Computed values

PdNi₃Au₃In₃ intermetallic (P3m1) by r²SCAN => calculated electronic band gap 0.00 eV
C₈H₈Br₄ (P2₁/c), under 1.5 GPa pressure by DD-PBE0 => calculated Eg (direct) 5.551 eV
lanthanum niobium oxide La₃NbO₇ (Pnma), -1.2% (100) biaxial strain by optPBE-vdW => calculated electronic band gap 3.06 eV; vs measured: unstrained La3NbO7 (phase not stated): band gap 3.9 eV (powder)
MgHfRh4Zn2 (P4/mmm) by PET-MAD-S 1.6 (machine-learned potential) => formation energy -0.72 eV atom⁻¹